We ran r²SCAN on C on O's site near the interface of amorphous HfO2 on amorphous In2O3 (2.3 Å into the amorphous In2O3 from interface 1) (remark: one site in one model; one charge is only metastable; includes a wider rearrangement of the stack; an unsure charge correction; the same calculation in HSE06 missed its lab check) and found that its transition level above valence band of amorphous In2O3 (+6/+4) is 2.70 eV.